DFT results

PBEsol gives the (001) surface of Pd5Se2 (C2/c) (13.6 Å film) a surface energy of 1.0 J m-2.